Computed values

a rutile cell of 8 TiO2 formula units in which hafnium replaces 1 of the titanium atoms ((110) film coherently strained to MoO2, space group Cm, ideal rutile axes with a ≤ b, single domain, constant strain, T = 0 K) was studied in PBEsol (remark: the same calculation in r2SCAN+rVV10 missed its lab check; for one orientation of the dopants; the cell is polar, so this may be a frozen ferroelectric's response; undoped rutile TiO2 comes out much too soft), where its permittivity between fields of ±1 MV/cm (normal to the film) equals 86.3, its polarization induced by 1 MV/cm (normal to the film) equals 7.56 μC/cm² and its energy density stored at 1 MV/cm (normal to the film) equals 3.68 J/cm³.

anatase TiO2 co-doped with 1 Ba and 2 Ta on Ti sites per 16 formula units (lowest-energy arrangement identified, zero stress, space group P1, ideal anatase setting with a ≤ b, monodomain, clamped (constant-strain) response at 0 K) was studied in r2SCAN+rVV10 with PBEsol's Born charges and ε∞ (remark: this method missed its lab check; the cell is polar, so this may be a frozen ferroelectric's response), where its permittivity between fields of ±1 MV/cm (along b) equals 43.5, its polarization induced by 1 MV/cm (along b, in the stiffer sense) equals 3.67 μC/cm², its energy density stored at 1 MV/cm (along b, in the stiffer sense) equals 1.82 J/cm³, its polarization induced by 1 MV/cm (along b, in the softer sense) equals 3.86 μC/cm² and its energy density stored at 1 MV/cm (along b, in the softer sense) equals 1.93 J/cm³.

Within PBEsol, Mg/Ta-substituted BaTiO3 in the perovskite structure (1 Ti-site Mg and 2 Ti-site Ta per 8 f.u.) (lowest-energy configuration found, relaxed at zero stress, space group Cm, pseudocubic axes a ≤ b ≤ c, single domain, clamped, 0 K) (remark: the same calculation in r2SCAN+rVV10 missed its lab check; the cell is polar, so this may be a frozen ferroelectric's response) is found to have a permittivity between fields of ±1 MV/cm (along a) of 68.0, a polarization induced by 1 MV/cm (along a, in the stiffer sense) of 5.45 μC/cm², an energy density stored at 1 MV/cm (along a, in the stiffer sense) of 2.59 J/cm³, a polarization induced by 1 MV/cm (along a, in the softer sense) of 6.42 μC/cm² and an energy density stored at 1 MV/cm (along a, in the softer sense) of 3.17 J/cm³.

Within r2SCAN+rVV10 with PBEsol's Born charges and ε∞, a rutile cell of 8 TiO2 formula units in which zirconium replaces 1 of the titanium atoms ((101) film coherently strained to MoO2, space group P1, axes of the ideal rutile cell, single domain at 0 K and constant strain) (remark: this method missed its lab check; for one orientation of the dopants; the cell is polar, so this may be a frozen ferroelectric's response; undoped rutile TiO2 comes out much too soft) is found to have a permittivity between fields of ±1 MV/cm (normal to the film) of 137, a polarization induced by 1 MV/cm (normal to the film, in the stiffer sense) of 11.06 μC/cm² and an energy density stored at 1 MV/cm (normal to the film, in the stiffer sense) of 5.31 J/cm³.

Within LDA, TiO2 in the rutile structure ((111) film at -3% biaxial strain, space group Cm, the ideal rutile cell's axes a ≤ b, single domain at 0 K and fixed strain) (remark: the same calculation in r2SCAN+rVV10 missed its lab check; functionals disagree on how polar it is; seems to include a switch that may be irreversible; the cell is polar, so this may be a frozen ferroelectric's response; undoped rutile TiO2 comes out much too soft) is found to have a permittivity between fields of ±1 MV/cm (normal to the film) of 288, a polarization induced by 1 MV/cm (normal to the film, in the stiffer sense) of 18.56 μC/cm² and an energy density stored at 1 MV/cm (normal to the film, in the stiffer sense) of 6.62 J/cm³.

Within PBEsol, a rutile cell of 8 TiO2 formula units with 1 Ti replaced with Mg and 1 O atom removed (lowest-energy config. found, (110) film strained to match RuO2, s.g. P1, ideal rutile axes a ≤ b, monodomain, 0 K, const. strain) (remark: the same calculation in r2SCAN+rVV10 missed its lab check; for one orientation of the dopants; the cell is polar, so this may be a frozen ferroelectric's response; undoped rutile TiO2 comes out much too soft) is found to have a permittivity between fields of ±1 MV/cm (normal to the film) of 108, a polarization induced by 1 MV/cm (normal to the film, in the stiffer sense) of 7.44 μC/cm² and an energy density stored at 1 MV/cm (normal to the film, in the stiffer sense) of 3.50 J/cm³.

a (101)-oriented TiO2/GeO2 superlattice in the rutile structure (cation planes per layer: 1/1, stress-free, SG P21/c, axes: ideal rutile, single domain, const. strain, T = 0 K) was studied in PBEsol (remark: the same calculation in r2SCAN+rVV10 missed its lab check; undoped rutile TiO2 comes out much too soft), where its permittivity between fields of ±1 MV/cm (normal to the layers) equals 64.4, its polarization induced by 1 MV/cm (normal to the layers) equals 5.61 μC/cm² and its energy density stored at 1 MV/cm (normal to the layers) equals 2.39 J/cm³.

Within r2SCAN+rVV10 with PBEsol's Born charges and ε∞, perovskite-type CaTiO3 with 2 La and 1 vacancy, both on the Ca sublattice, per 8 formula units (lowest arrangement found, stress-free, space group Pmm2, pseudocubic axes a ≤ b ≤ c, single domain at 0 K and fixed strain) (remark: this method missed its lab check; the perovskite cell's tilts and polarity may come from its cation order; the cell is polar, so this may be a frozen ferroelectric's response; r2SCAN+rVV10 overestimates undoped CaTiO3's permittivity) is found to have a permittivity between fields of ±1 MV/cm (along a) of 128, a polarization induced by 1 MV/cm (along a) of 11.22 μC/cm² and an energy density stored at 1 MV/cm (along a) of 5.06 J/cm³.